DFT results

r2SCAN+rVV10 gives the reaction aniline → C6H6N* + H* (by C-H scission) on bare Cu(110) (1.08 nm² cell) a net Bader charge of the reacting Cu atom at the TS of 0.17 e, a net Bader charge of the reacting C atom at the TS of -0.24 e and a net Bader charge of the reacting H atom at the TS of -0.09 e.